Calculated properties

bare W(110), reaction Hf(MeCp)2Me(OMe) → Hf(MeCp)2(OMe)* + Me* (Hf(MeCp)2Me(OMe) = methoxo(methyl)bis(methylcyclopentadienyl)hafnium) at a full inhibitor layer of trimethoxy(propyl)silane (bound by Si(nPr)(OMe)3 → SiC5H13O2* + CH2O* + ½ H2; 2.0 per nm²), less one molecule per cell,, 1.48 nm² cell, gas at 10 Pa
functional: transition-state theory on rev-vdW-DF2//r²SCAN+rVV10
remark: not checked against measurements; from a constrained structure, not a true saddle; other bonds change too; the reference layer relaxed to a lower form; with estimated vibrations
log10 of the reverse rate constant in s⁻¹ (250 °C): 10.3

amorphous Al₂O₃ surface with 7.2 OH groups per nm² after tetrakis(dimethylamido)molybdenum reacts with O-H* to form O-Mo(NMe2)3* and release dimethylamine, reaction Mo(NMe2)3* + H2 → MoH(NMe2)2* + HNMe2, 1.11 nm² supercell, gas pressure 10 Pa
functional: transition-state theory on optB88-vdW//r²SCAN+rVV10
remark: not checked against measurements; a spin crossing wasn't calculated; a structure isn't fully relaxed; one patch of a glass that a learned potential made; the path was followed in a higher electronic state; the precursor's own reaction is doubtful; the slab has a lower form
log10 of the reverse rate constant in s⁻¹ (250 °C): 5.1
log10 of the reaction probability per collision (250 °C): -9.3